When a Se atom (bonded to 3 Ru of the surface) of reacted H2Se (split into Se (on Ru) and 2 × H (on Ru)) on bare Ru(0001) (coverage 0.99 per nm²) is calculated with PBEsol ΔSCF on r2SCAN+rVV10 geometries (remark: not checked against measurements; other products may be lower), the ΔEB(Se 3d5/2) relative to Se bound to 2 H in H2Se(g), with the adsorbate-free work function φ added to the Fermi-referenced EB is -3.23 eV.

When a Se atom (bonded to 2 H, and to Ir of the surface) of intact adsorbed H2Se on Ir(111), with a quarter layer of O in fcc hollows (2×2) (coverage 0.98 per nm²) is calculated with PBEsol ΔSCF on r2SCAN+rVV10 geometries (remark: not checked against measurements), the ΔEB(Se 3d5/2) relative to Se bound to 2 H in H2Se(g), with the adsorbate-free work function φ added to the Fermi-referenced EB is -0.71 eV.